{"compound": "pristine am-InGaZnO4 surface", "system": "Cl atom (bonded to 2 Zn of the surface) of reacted SiMe3Cl (split into C3H9Si (on O) and Cl (on Zn)), 0.86 nm⁻² coverage", "method": "HSE06 ΔSCF on r²SCAN+rVV10 geometries", "remark": "not checked against measurements; one small patch, and a learned potential made the glass; other products may be lower", "core-level Cl 2p3/2 binding-energy shift (relative to Cl bonded to Si in gaseous SiMe3Cl) [eV]": -0.60}
{"compound": "electron-attachment-induced cleavage of vapor-phase SiHFCl2 into neutral SiHFCl and the atomic chlorine anion", "method": "PBE0-D3(BJ)//ωB97X-D3(BJ)", "remark": "not checked against measurements", "thermochemical threshold energy at 0 K [eV]": 1.24}